Computed values

SiH₃SiHSiH₃ adsorbed on Co/Si-terminated CoSi(100) precovered with 1.3 iPr-amd per nm², 1.56 nm² cell, iPr-amd: N,N'-diisopropylacetamidinate
functional: optB88-vdW//rev-vdW-DF2
remark: the same calculation in rev-vdW-DF2 missed its lab check on clean surfaces
formation energy with SiH₄(g) and H₂(g) as reference states: -2.33 eV